Crystal	System	Theory	Remark	Reaction energy without zero-point or thermal corrections [eV]	Free energy of reaction, ΔGr, at 200 °C and a partial pressure of 1 bar for each gas [eV]	Free energy of reaction, ΔGr, at 300 °C and a partial pressure of 1 bar for each gas [eV]	Free energy of reaction, ΔGr, at 400 °C and a partial pressure of 1 bar for each gas [eV]
the reaction Rh(hfac)(CO)2(g) + 4 O3(g) + 1/2 H2(g) → Rh(s) + CF3CHO(g) + CF2O(g) + 2 CO2(g) + 2 CO(g) + 4 O2(g) + HF(g)	hfac: hexafluoroacetylacetonate	RPBE//rev-vdW-DF2	this method missed its lab check, putting depositions too far uphill	-13.11	-17.29	-18.14	-18.97
MoCl5(g) + 5/6 (CH3)2NNH2(g) → Mo(s) + 5/3 HCN(g) + 5 HCl(g)	-	RPBE//rev-vdW-DF2	this method missed its lab check, putting depositions too far uphill	2.56	-1.27	-1.94	-2.62
reaction Ru(acac)2(CO)2(g) + 3 AlH3(N(CH3)3)(g) → Ru(s) + 3 AlH2(acac)(g) + 3/2 N(CH3)3(g) + 3/2 HCN(g) + 4 H2(g)	acac: acetylacetonate	rev-vdW-DF2	this method missed its lab check, putting depositions too far uphill	-0.77	-5.57	-6.39	-7.23